Relaxed structures from a DFT study of these cases:
- interstitial F in VC (Fm-3m); F takes a site of C and pushes that atom out
- a neutral C vacancy in VC (Fm-3m)
- F trapped at a vacancy of C in VC (Fm-3m)
- a neutral V vacancy in VC (Fm-3m); reconstructed, with host C displaced off the lattice sites
- F trapped at a vacancy of V in VC (Fm-3m)
- F migration by the interstitial mechanism in VC (Fm-3m); at rest F takes a site of C and pushes that atom out

They can include metastable forms, forms that only their symmetry keeps from distorting, and reference structures, such as a clean host or a free molecule. Many lattices were held, and may come from another functional. Learned potentials proposed many of the starting structures, and made any amorphous part.

A supercell (64 C, 1 F and 64 V atoms), relaxed in r2SCAN:
129
Lattice="0 8.3036 8.3036 8.3036 0 8.3036 8.3036 8.3036 0" pbc="T T T"
C 2.078 2.075 2.088
V 2.303 4.145 2.084
C 4.191 4.148 2.081
V 6.201 4.157 2.07
V 4.158 6.237 2.082
C 6.232 6.224 2.06
V 8.298 6.264 2.07
C 8.308 8.265 2.08
V 8.31 10.148 2.082
V 2.055 2.089 4.13
V 6.23 2.088 4.146
C 4.153 6.232 4.138
V 10.374 6.233 4.146
C 6.225 8.303 4.136
C 4.162 2.067 4.16
C 2.081 4.141 4.156
V 4.167 4.147 4.177
C 6.234 4.147 4.156
V 8.307 4.151 4.181
V 6.248 6.207 4.166
C 8.309 6.223 4.155
V 8.297 8.29 4.183
C 10.387 8.293 4.159
C 8.317 10.378 4.152
V 8.311 12.448 4.378
C 6.193 6.263 6.146
V 4.159 2.075 6.233
C 6.227 2.087 6.237
V 2.101 4.148 6.243
C 8.311 4.146 6.203
C 4.154 4.151 6.23
V 6.218 4.152 6.217
V 0.007 6.236 6.233
C 2.062 6.232 6.228
V 4.087 6.235 6.162
V 8.306 6.232 6.222
C 10.369 6.229 6.235
V 12.441 6.237 6.213
C 4.128 8.329 6.203
C 8.306 8.302 6.229
V 10.361 8.298 6.244
C 12.452 8.306 6.223
V 6.243 8.366 6.159
C 6.224 10.395 6.229
V 8.308 10.362 6.24
C 10.388 10.37 6.238
C 8.309 12.451 6.266
V 5.962 6.499 8.038
V 8.403 4.05 8.084
C 8.312 2.057 8.321
V 10.347 2.115 8.343
C 10.399 4.144 8.32
V 4.142 4.15 8.294
V 10.377 6.179 8.348
C 12.444 6.237 8.293
C 4.07 6.263 8.269
V 14.509 6.26 8.28
C 2.061 8.303 8.3
V 8.311 8.313 8.288
C 10.368 8.295 8.303
V 12.435 8.312 8.31
C 14.522 8.315 8.294
V 4.083 8.366 8.318
C 6.194 8.389 8.269
C 4.154 10.395 8.299
V 6.248 10.363 8.323
C 8.309 10.375 8.31
V 10.374 10.392 8.306
C 12.465 10.39 8.301
V 14.572 10.375 8.345
C 6.232 12.472 8.308
V 8.298 12.46 8.275
C 10.384 12.451 8.309
C 8.288 14.528 8.308
V 10.395 14.511 8.322
C 6.31 4.288 8.385
C 8.165 6.144 8.384
C 7.062 5.39 9.137
C 6.309 6.144 10.241
C 10.397 6.21 10.388
V 2.108 8.29 10.373
C 4.154 8.302 10.381
V 6.212 8.313 10.386
C 8.31 8.327 10.386
V 10.401 8.31 10.367
C 12.457 8.303 10.374
V 14.512 8.3 10.389
V 8.309 10.34 10.384
V 4.165 10.361 10.384
C 6.235 10.375 10.384
C 10.381 10.378 10.38
V 12.448 10.37 10.371
C 14.55 10.36 10.388
C 12.432 12.45 10.386
C 8.309 12.451 10.383
V 10.411 12.454 10.383
C 10.384 14.527 10.384
V 12.451 14.535 10.382
F 8.442 4.015 10.518
V 8.401 6.451 10.476
V 14.314 12.354 10.479
V 10.344 6.198 12.419
V 4.169 8.297 12.434
C 6.228 8.295 12.444
V 12.46 8.313 12.437
V 14.571 10.418 12.422
C 12.463 14.533 12.445
V 6.272 6.179 12.452
C 8.313 6.21 12.473
V 8.293 8.31 12.476
C 10.385 8.312 12.46
C 8.305 10.379 12.456
V 10.374 10.377 12.451
C 12.447 10.375 12.46
C 14.548 12.447 12.474
C 10.381 12.455 12.456
V 12.448 12.459 12.472
V 6.235 8.314 14.511
C 8.299 8.302 14.532
V 10.361 8.313 14.535
V 8.297 10.369 14.523
C 10.385 10.375 14.523
V 12.454 10.381 14.529
V 10.399 12.459 14.524
C 12.458 12.46 14.533
V 14.519 12.454 14.536
C 14.522 14.541 14.52
V 8.314 8.3 16.587
V 12.459 12.452 16.592

A supercell (63 C, 1 F and 64 V atoms), relaxed in r2SCAN:
128
Lattice="0 8.3036 8.3036 8.3036 0 8.3036 8.3036 8.3036 0" pbc="T T T"
V 0.026 0.026 0.028
V 4.117 4.117 0.029
V 6.22 6.219 0.014
F 2.076 2.075 2.076
C 4.138 4.138 2.077
V 6.231 4.169 2.071
V 4.169 6.23 2.071
C 6.228 6.227 2.076
V 8.286 6.223 2.081
V 6.224 8.285 2.082
C 8.316 8.316 2.075
V 4.117 0.027 4.118
C 4.138 2.076 4.139
V 0.028 4.117 4.118
C 2.076 4.138 4.139
V 4.124 4.123 4.125
V 6.236 6.235 4.138
V 8.337 8.337 4.124
C 10.379 8.316 4.138
C 8.317 10.379 4.138
V 6.231 2.07 4.17
C 6.229 4.156 4.157
V 2.07 6.231 4.17
C 4.156 6.229 4.157
C 8.299 6.225 4.156
V 10.37 6.223 4.17
C 6.225 8.299 4.157
V 6.224 10.37 4.17
V 10.38 10.38 4.364
V 6.219 0.013 6.22
V 4.169 2.07 6.232
C 6.228 2.075 6.228
V 8.286 2.08 6.224
V 6.235 4.138 6.236
V 2.07 4.169 6.232
C 4.156 4.155 6.23
C 8.299 4.155 6.226
V 10.37 4.169 6.224
V 0.014 6.218 6.22
C 2.076 6.227 6.228
V 4.138 6.235 6.236
C 6.229 6.228 6.229
V 8.32 6.221 6.222
C 10.38 6.227 6.228
V 12.44 6.233 6.234
V 2.081 8.286 6.224
C 4.156 8.299 6.226
V 6.222 8.319 6.223
C 8.3 8.299 6.232
V 10.388 8.286 6.232
C 12.459 8.298 6.23
V 4.17 10.37 6.224
C 6.228 10.379 6.228
V 8.286 10.387 6.232
V 6.233 12.439 6.234
C 8.299 12.459 6.23
C 10.38 10.379 6.252
V 6.224 2.08 8.286
C 8.317 2.074 8.317
V 8.337 4.122 8.338
C 10.379 4.138 8.317
C 6.225 4.155 8.3
V 2.081 6.223 8.286
C 4.156 6.224 8.3
V 6.222 6.221 8.32
C 8.3 6.231 8.3
V 10.388 6.231 8.287
C 12.459 6.229 8.3
C 2.074 8.316 8.317
V 4.123 8.336 8.338
C 6.231 8.299 8.3
V 8.305 8.306 8.306
C 10.378 8.303 8.305
V 12.455 8.308 8.309
C 14.529 8.298 8.3
C 4.138 10.379 8.318
V 6.231 10.387 8.286
C 8.304 10.378 8.304
V 10.379 10.378 8.268
C 12.455 10.379 8.304
V 12.45 12.45 8.304
C 6.229 12.459 8.3
V 8.308 12.455 8.309
C 10.379 12.454 8.304
C 8.299 14.529 8.3
C 8.317 4.137 10.38
V 6.224 4.169 10.371
V 10.38 4.363 10.381
V 4.169 6.223 10.371
C 6.228 6.227 10.38
V 8.286 6.23 10.388
C 10.379 6.251 10.38
C 4.138 8.316 10.38
V 6.231 8.285 10.388
C 8.304 8.303 10.379
V 10.379 8.267 10.38
C 12.455 8.303 10.38
V 4.363 10.38 10.381
C 6.251 10.379 10.38
V 8.268 10.378 10.379
C 10.38 10.379 10.38
V 12.491 10.379 10.38
C 14.508 10.379 10.38
V 16.395 10.378 10.379
C 8.303 12.454 10.38
V 10.38 12.491 10.38
C 12.455 12.454 10.381
C 10.379 14.507 10.38
V 10.379 16.395 10.379
V 6.233 6.232 12.44
C 8.299 6.229 12.46
C 6.229 8.299 12.46
V 8.308 8.308 12.456
C 10.379 8.303 12.456
V 12.45 8.303 12.451
C 8.303 10.379 12.456
V 10.379 10.379 12.492
C 12.455 10.379 12.455
V 8.303 12.45 12.451
C 10.38 12.454 12.455
V 12.453 12.452 12.454
C 14.527 12.459 12.46
C 12.459 14.527 12.46
C 8.299 8.298 14.53
C 10.379 10.379 14.508
C 12.459 12.459 14.528
C 14.531 14.53 14.531
V 10.379 10.379 16.396

A supercell (64 C, 1 F and 63 V atoms), relaxed in r2SCAN:
128
Lattice="0 8.3036 8.3036 8.3036 0 8.3036 8.3036 8.3036 0" pbc="T T T"
C 0.526 0.527 0.391
C 7.78 7.782 0.395
C 2.091 2.093 2.077
V 4.16 2.081 2.095
V 2.08 4.161 2.095
C 4.152 4.153 2.087
V 6.226 4.152 2.082
V 4.15 6.227 2.083
C 6.212 6.213 2.075
V 4.142 0.004 4.138
V 0.003 4.143 4.139
C 8.297 6.242 4.142
V 6.266 6.267 4.133
V 10.328 6.277 4.101
C 6.241 8.299 4.142
C 10.364 8.31 4.141
V 6.276 10.329 4.102
V 10.339 10.34 4.144
C 8.309 10.365 4.141
C 4.152 2.082 4.15
C 2.081 4.153 4.15
V 4.152 4.152 4.174
C 6.223 4.153 4.151
C 4.152 6.224 4.151
V 8.304 8.305 4.27
V 4.148 2.089 6.218
C 6.243 2.06 6.229
V 8.304 2.261 6.239
V 2.086 4.149 6.218
C 4.152 4.154 6.223
V 6.216 4.152 6.231
C 8.303 4.166 6.232
C 2.059 6.244 6.229
V 4.151 6.218 6.23
C 6.223 6.225 6.221
V 8.306 6.174 6.218
C 10.379 6.228 6.212
V 2.259 8.305 6.239
C 4.164 8.305 6.232
V 6.172 8.307 6.217
C 8.302 8.304 6.226
V 10.436 8.309 6.217
C 12.44 8.303 6.23
V 14.341 8.308 6.245
C 6.227 10.38 6.212
V 8.308 10.439 6.217
C 10.383 10.384 6.223
C 8.301 12.441 6.231
V 8.307 14.343 6.245
C 8.349 1.883 8.314
V 6.205 2.092 8.288
C 6.233 4.148 8.301
V 4.156 4.156 8.289
V 8.302 4.168 8.318
C 10.391 4.173 8.296
V 2.09 6.207 8.288
C 4.146 6.234 8.302
V 6.202 6.203 8.312
C 8.3 6.21 8.301
V 10.402 6.203 8.311
C 12.434 6.215 8.296
V 4.167 8.303 8.317
C 6.209 8.301 8.301
V 8.304 8.306 8.315
C 10.395 8.308 8.299
V 12.44 8.293 8.318
C 14.728 8.261 8.315
C 1.882 8.35 8.314
C 4.171 10.393 8.296
V 6.202 10.403 8.311
C 8.307 10.397 8.299
V 10.406 10.407 8.292
C 12.459 10.373 8.302
C 6.214 12.435 8.296
V 8.292 12.441 8.318
C 10.372 12.46 8.302
C 8.26 14.729 8.315
C 8.302 8.304 10.341
V 8.327 2.147 10.379
C 8.31 4.132 10.379
C 6.218 6.219 10.376
V 8.304 6.215 10.367
C 10.38 6.226 10.381
V 2.146 8.328 10.379
C 4.13 8.311 10.379
V 6.214 8.306 10.367
V 10.391 8.298 10.377
C 12.476 8.297 10.376
V 14.463 8.278 10.376
C 14.566 10.347 10.366
C 6.225 10.382 10.381
V 8.296 10.392 10.377
C 10.388 10.389 10.375
V 12.484 10.365 10.37
V 14.544 12.429 10.368
C 8.296 12.477 10.375
V 10.364 12.485 10.37
C 12.454 12.455 10.373
V 8.277 14.464 10.376
V 12.427 14.545 10.369
C 10.346 14.567 10.366
V 8.305 8.307 12.243
V 12.458 8.307 12.441
C 12.461 10.383 12.438
V 12.447 12.45 12.445
C 14.526 12.449 12.438
V 8.306 12.46 12.44
C 10.381 12.462 12.438
C 12.448 14.528 12.438
C 8.301 6.24 12.47
V 6.273 6.274 12.481
V 10.334 6.276 12.48
C 6.239 8.302 12.47
C 10.369 8.306 12.467
V 6.275 10.334 12.48
V 10.334 10.335 12.49
C 8.305 10.37 12.467
F 8.299 8.298 14.451
C 10.366 10.367 14.53
V 12.463 10.393 14.505
V 14.514 12.438 14.507
V 10.393 12.465 14.505
C 12.455 12.455 14.499
V 12.437 14.514 14.507
C 14.541 14.543 14.527
V 10.497 10.499 16.553
V 12.458 12.461 16.579
V 14.416 14.418 16.554

A supercell (64 C, 1 F and 63 V atoms), relaxed in r2SCAN:
128
Lattice="0 8.3036 8.3036 8.3036 0 8.3036 8.3036 8.3036 0" pbc="T T T"
V 6.169 6.175 0.022
C 7.806 7.753 0.549
C 8.323 8.29 1.813
C 2.067 2.063 2.059
C 4.15 4.148 2.084
V 2.072 4.166 2.094
C 6.203 6.2 2.105
V 6.169 8.297 2.128
V 10.353 8.301 2.261
C 8.3 10.377 4.143
V 2.072 2.086 4.152
C 4.155 2.076 4.155
C 2.077 4.15 4.154
C 6.218 4.147 4.159
V 4.127 4.159 4.16
V 2.082 6.209 4.152
C 4.15 6.22 4.155
V 6.215 6.242 4.152
C 8.3 6.223 4.16
V 4.181 8.291 4.155
C 6.228 8.306 4.155
V 8.271 8.318 4.178
C 10.371 8.304 4.162
V 6.238 10.359 4.154
V 8.321 12.432 4.158
C 6.24 2.073 6.231
V 2.077 4.15 6.22
C 4.155 4.15 6.228
V 6.218 4.158 6.242
C 8.299 4.164 6.223
C 2.066 6.247 6.24
C 6.225 6.226 6.227
V 8.309 6.229 6.194
C 10.387 6.231 6.223
C 4.138 8.309 6.238
V 6.238 8.307 6.201
C 8.309 8.308 6.207
V 10.381 8.306 6.168
C 12.472 8.307 6.243
C 6.227 10.39 6.218
V 8.314 10.387 6.225
C 10.388 10.385 6.225
V 12.461 10.359 6.247
V 6.226 12.465 6.245
C 8.3 12.466 6.231
V 12.467 6.25 6.254
V 4.114 6.273 6.273
V 4.116 10.342 6.262
V 6.286 2.1 8.289
C 8.315 2.125 8.301
V 10.308 2.269 8.3
V 4.182 4.127 8.302
C 6.225 4.167 8.302
V 8.262 4.205 8.3
C 10.371 4.171 8.301
C 4.131 6.247 8.302
V 6.233 6.216 8.318
C 8.31 6.249 8.298
V 10.397 6.184 8.298
C 12.456 6.231 8.303
F 2.149 8.314 8.299
V 4.361 8.316 8.293
C 6.263 8.312 8.298
V 8.288 8.297 8.308
C 10.408 8.306 8.303
V 12.412 8.307 8.299
C 14.859 8.298 8.31
C 4.138 10.369 8.3
V 6.245 10.406 8.292
C 8.308 10.402 8.299
V 10.382 10.434 8.307
C 12.471 10.366 8.302
V 8.272 12.429 8.305
C 10.369 12.448 8.304
V 4.18 12.452 8.302
C 6.226 12.454 8.302
V 10.357 14.352 8.297
C 8.324 14.793 8.316
V 8.327 2.113 10.344
V 4.113 6.274 10.33
V 4.119 10.338 10.341
V 6.231 4.156 10.364
C 8.299 4.165 10.383
C 6.226 6.227 10.382
V 8.312 6.213 10.399
C 10.378 6.228 10.379
V 12.448 6.237 10.37
C 4.13 8.306 10.359
V 6.24 8.307 10.392
C 8.31 8.309 10.359
V 10.396 8.298 10.42
C 12.455 8.306 10.376
C 6.224 10.382 10.381
V 8.301 10.412 10.375
C 10.388 10.384 10.378
V 12.471 10.361 10.363
C 14.536 10.378 10.375
V 6.223 12.442 10.37
C 8.299 12.448 10.385
V 10.375 12.464 10.392
C 12.46 12.453 10.38
C 10.373 14.544 10.368
V 8.313 14.451 10.466
V 6.221 6.245 12.435
C 8.3 6.225 12.443
C 6.224 8.306 12.44
V 8.264 8.326 12.402
C 10.371 8.308 12.437
C 8.3 10.385 12.445
V 10.379 10.401 12.438
V 6.227 10.364 12.463
C 12.459 10.384 12.451
V 8.325 12.426 12.472
C 10.387 12.456 12.456
V 12.437 12.466 12.453
C 14.528 12.457 12.454
V 10.389 14.517 12.457
C 12.462 14.529 12.458
V 12.485 16.596 12.486
V 10.31 8.314 14.339
V 8.33 6.259 14.488
V 6.288 8.309 14.506
C 8.315 8.306 14.48
C 10.372 10.371 14.542
V 10.393 12.466 14.514
C 12.461 12.46 14.527
C 14.538 14.535 14.534
V 8.327 10.359 14.561
